Calculated properties

At the r²SCAN level, ZnTeO4 in Cmmm shows a net spin moment of 0.00 μ_B/atom.